Simulation summary

According to r²SCAN, layered perovskite Sr2VO4 has a DOS within ~0.2 eV of E_F of 0.281 states/eV per atom, an electron spin polarization in an energy window around E_F of 96.90 % and a largest local spin magnetic moment μ_spin of 0.857 μB.